Calculated properties

crystal; symmetry; functional; remark; mixing enthalpy with respect to P63mc BeO and P63mc BeSe [meV/atom]
Be8Se7O; P3m1; HSE06; doubtful: it includes the strain energy of another functional's geometry; 142.5